Formula	Symmetry	Case	experimental value	Functional	Remark	E_f [eV atom⁻¹]
Ni6Cu5Al	Immm	-	-	OFR2	doubtful: it includes the strain energy of another functional's geometry	-0.10
Ca4Pd3PtIn2	P1	-	-	PBEsol	-	-0.75
CoAg	P-3m1	-	-	PET-OMat-S (machine-learned potential)	-	0.35
Cd4PbSn3S8	Pmm2	-	-	LDA	doubtful: it includes the strain energy of another functional's geometry	-0.55
CoAl3	P6_3/mmc	-	CoAl3 (phase not stated): formation enthalpy -36.4 kcal/mol (298 K)	HSE06	doubtful: it includes the strain energy of another functional's geometry	-0.31
Ti3TaC2N2	R-3m	-	-	r2SCAN	-	-1.44
Ti3Pd2PtIn3	P-62m	-	-	LAK	doubtful: it includes the strain energy of another functional's geometry	-0.43
TaMoS4	Pmma	-	-	optPBE-vdW	-	-1.09
Pt6Ir4AlCo	Amm2	-	-	MACE-MPA-0 (machine-learned potential)	not the ground state	-0.11
As2SSe2	R-3m	sheet, 1 layer	-	r2SCAN+D3(BJ)	-	-0.07
Mg2Pd3Sn	P-3m1	-	-	MS0	doubtful: it includes the strain energy of another functional's geometry	-0.78
RhCo2	P4/nmm	-	-	SevenNet-l3i5 (machine-learned potential)	-	-0.03